formula & space group & method & computed smallest direct gap [eV] \\
\hline
orthorhombic CdNa₂H₄ & #40 & DFT (r2SCAN) & 4.04 \\